Calculated properties

According to r2SCAN+rVV10//rev-vdW-DF2, fluorine transfer to the surface (MoF₆* → MoF₅* + F*) on tetragonal MoSi₂(112) with Si termination and an initial F adatom density of 9.7 nm⁻² (1.24 nm² of surface per periodic cell) (remark: the same calculation in rev-vdW-DF2 missed its lab check on clean surfaces' barriers; the barrier may be too high, as the path starts above the reactants' lowest state; the surface itself rearranges; the layer rearranges into a higher form than its reference, and a lower one may exist; may include a further rebuilding of the surface; any barrier to entering the layer is left out) has a transition-state level on the energy profile, with the gas-phase reactant as zero of -0.89 eV.

At the RPBE//rev-vdW-DF2 level, AlH₃* dissociation to AlH₂* + H* on the IrAl(110) surface exposing both Al and Ir shows a transition-state level on the energy profile, with the gas-phase reactant as zero of -3.14 eV.

At the RPBE//rev-vdW-DF2 level, the elementary step Al(CH₃)₂F* + * → Al(CH₃)₂* + F* on W(110) shows a transition-state level on the energy profile, with the gas-phase reactant as zero of -0.35 eV.

At the RPBE//rev-vdW-DF2 level, the reaction Ni(CH2CHCH2)(Cp)* → Ni(cyclo[CCHCHCHCH])(CH2CHCH2)* + H* on Al/Ni-terminated NiAl(110) precovered with 2.1 CH2CHCH2 per nm² (0.94 nm² of surface per periodic cell) shows a transition-state level on the energy profile, with the gas-phase reactant as zero of 1.86 eV and an ETS(covered) − ETS(clean), both relative to the gas phase of 0.36 eV.

At the rev-vdW-DF2 level, the reaction SiH3N(CH3)2* → SiH2N(CH3)2* + H* on Ni-terminated δ-Ni2Si(100) (axes b < a < c) precovered with 1.3 iPr-amd per nm² (1.57 nm² cell, iPr-amd: N,N'-diisopropylacetamidinate) (remark: this method missed its lab check on clean surfaces' barriers; the layer rearranges into a higher form than its reference, and a lower one may exist) shows a transition-state level on the energy profile, with the gas-phase reactant as zero of -1.47 eV.

According to RPBE//rev-vdW-DF2, the reaction Ru(hfac)2(CO)2* → Ru(CF3C(O)CC(CF3)O)(hfac)(CO)2* + H* on Ru(0001) (hfac: hexafluoroacetylacetonate) has a transition-state level on the energy profile, with the gas-phase reactant as zero of 2.28 eV.

At the RPBE//rev-vdW-DF2 level, HCOOH* dissociation to HCOO* + H* on Cl/Mo(110) with 8.9 Cl atoms/nm² (1.12 nm² of surface per periodic cell) (remark: the layer rearranges into a higher form than its reference, and a lower one may exist; any barrier to entering the layer is left out) shows a transition-state level on the energy profile, with the gas-phase reactant as zero of 1.46 eV.

According to r2SCAN+rVV10//rev-vdW-DF2, the fragmentation of surface-bound SiCl₃N(C(CH₃)(NCH(CH₃)₂))(CH(CH₃)₂) into the adsorbates N,N'-diisopropylacetamidinate and SiCl₃ on the nickel/silicon-terminated (111) face of NiSi (iPr-amd: N,N'-diisopropylacetamidinate) (remark: the same calculation in rev-vdW-DF2 missed its lab check; only an estimate, as no saddle converged) has a transition-state level on the energy profile, with the gas-phase reactant as zero of -0.01 eV.

At the RPBE//rev-vdW-DF2 level, the elementary reaction SiH₄* → SiH₃* + H* on the Si-terminated (111) surface of C54-phase TiSi₂ at a preadsorbed Br coverage of 8.8 nm⁻² (1.36 nm² of surface per periodic cell) (remark: the layer has a lower arrangement that the search missed; the barrier may be too high, as the path starts above the reactants' lowest state; the surface itself rearranges; counts from the reactant's rearranged layer; the top may be too high, as its layer is in a higher form than the reactant's; the search may have missed a lower arrangement of the layer; may include a further rebuilding of the surface; the layer is metastable) shows a transition-state level on the energy profile, with the gas-phase reactant as zero of 2.32 eV.

At the rev-vdW-DF2 level, the reaction Cu(dmap)2* → Cu(CH3N(CH3)CH2CH(CH2)O)(dmap)* + H* on Al-terminated θ-CuAl2(001) precovered with 15.9 Al per nm² (1.83 nm² cell, dmap: 1-dimethylamino-2-propoxide) (remark: this method missed its lab check on clean surfaces' barriers; the surface itself rearranges; only an estimate, as no saddle converged) shows a transition-state level on the energy profile, with the gas-phase reactant as zero of -2.22 eV and an ETS(covered) − ETS(clean), both relative to the gas phase of 0.77 eV.

At the optB88-vdW//rev-vdW-DF2 level, the reaction Ir(EtCp)(cod)* → Ir(cyclo[C(CHCH3)CHCHCHCH])(cod)* + H* on Ir(111) precovered with 3.7 NH per nm² (1.61 nm² cell, cod: 1,5-cyclooctadiene) (remark: the same calculation in rev-vdW-DF2 missed its lab check on clean surfaces' barriers; the search may have missed a lower arrangement of the layer; any barrier to entering the layer is left out) shows a transition-state level on the energy profile, with the gas-phase reactant as zero of -0.17 eV.

At the rev-vdW-DF2 level, SiI₂* → SiI* + I* on Si-terminated TiSi(210) (b < c < a) (remark: this method missed its lab check) shows a transition-state level on the energy profile, with the gas-phase reactant as zero of -2.87 eV.

According to optB88-vdW//rev-vdW-DF2, the reaction Rh(cod)(Cp)* → Rh(cyclo[CCHCHCHCH])(cod)* + H* on Rh(111) precovered with 10.2 H per nm² (1.57 nm² cell, cod: 1,5-cyclooctadiene) (remark: the same calculation in rev-vdW-DF2 missed its lab check on clean surfaces' barriers; the barrier may be too high, as the path starts above the reactants' lowest state; any barrier to entering the layer is left out) has a transition-state level on the energy profile, with the gas-phase reactant as zero of -0.96 eV.

According to rev-vdW-DF2, H loss from SiHCl₃* to give SiCl₃* and H* on the Si-terminated (111) facet of CoSi₂ already carrying 9.0 Cl adatoms per nm² (1.12 nm² of surface per periodic cell) (remark: this method missed its lab check on clean surfaces' barriers; the barrier may be too high, as the path starts above the reactants' lowest state; the surface itself rearranges; the layer rearranges into a higher form than its reference, and a lower one may exist; may include a further rebuilding of the surface) has a transition-state level on the energy profile, with the gas-phase reactant as zero of 2.37 eV and an ETS(covered) − ETS(clean), both relative to the gas phase of 2.15 eV.

According to rev-vdW-DF2, SiHI₃* dissociation to SiHI₂* + I* on the CoSi(100) surface exposing both Co and Si (remark: this method missed its lab check; the barrier may be too low, as DFT didn't follow the whole path; it probably has a faster way to split) has a transition-state level on the energy profile, with the gas-phase reactant as zero of -2.59 eV.

At the rev-vdW-DF2 level, the elementary step CH₃NH₂* + * → CH₂NH₂* + H* on NbSi₂(10-12) with Si termination (remark: this method missed its lab check) shows a transition-state level on the energy profile, with the gas-phase reactant as zero of 0.26 eV.

According to RPBE//rev-vdW-DF2, Ti(C₆H₆)₂* dissociation to Ti(C₆H₆)* + C₆H₆* on Al₃Ti(110)-Al (remark: DFT didn't follow the whole path) has a transition-state level on the energy profile, with the gas-phase reactant as zero of 0.93 eV.

According to optB88-vdW//rev-vdW-DF2, the reaction SiCl3N(C(CH3)(NCH3))(CH3)* → SiCl2N(C(CH3)(NCH3))(CH3)* + Cl* on Si-terminated IrSi(011) (axes b < a < c) (remark: the same calculation in rev-vdW-DF2 missed its lab check; DFT didn't follow the whole path) has a transition-state level on the energy profile, with the gas-phase reactant as zero of -1.09 eV.

At the RPBE//rev-vdW-DF2 level, the reaction cod* → cyclo[CH2CH2CHCHCH2CHCHCH]* + H* on Cu(111) (cod: 1,5-cyclooctadiene) shows a transition-state level on the energy profile, with the gas-phase reactant as zero of 1.73 eV.

At the r2SCAN+rVV10//rev-vdW-DF2 level, AlHI₂* dissociation to AlI₂* + H* on the CoAl(110) surface exposing both Al and Co (remark: the same calculation in rev-vdW-DF2 missed its lab check; only an estimate, as no saddle converged; the slab's lower magnetic state isn't used) shows a transition-state level on the energy profile, with the gas-phase reactant as zero of -3.42 eV.

According to rev-vdW-DF2, the cyclo[CH(SiH₃)CHCHCHCH](a) → Cp(a) + SiH₃(a) step on a TaSi₂(10-12) slab with Si termination (remark: this method missed its lab check) has a transition-state level on the energy profile, with the gas-phase reactant as zero of -0.89 eV.

According to r2SCAN+rVV10//rev-vdW-DF2, the reaction Al(CH3)2Cl* → Al(CH3)2* + Cl* on Ni(111) (remark: the same calculation in rev-vdW-DF2 missed its lab check; the path may not begin at the reactant's pose; it probably has a faster way to split) has a transition-state level on the energy profile, with the gas-phase reactant as zero of -1.85 eV.